DFT results

compound & symmetry & method & R(450 nm) [%] & R(550 nm) [%] & R(633 nm) [%] & R(650 nm) [%] \\
\hline
La2Ir3AuSb4 & P-4m2, No. 115 & r2SCAN meta-GGA & 43 & 42 & 42 & 42 \\